First-principles data

DLPNO-CCSD(T)/CBS//B3LYP-D4 plus ωB97M-V/SMD solvation run on conversion of SiF(OH)2(CH3) and H2O2 to SiF(OH)2(OCH3) and H2O in an aqueous medium, 1 M in pure H2O, no dissociation, no explicit solvent waters (remark: checked against only a few measurements) finished: reaction free energy at 25 °C = -331.5 kJ/mol